{"formula": "HfNbO4", "sg": "I-4m2", "xc": "GGA-PBEsol", "volume [Å³/atom]": 13.4}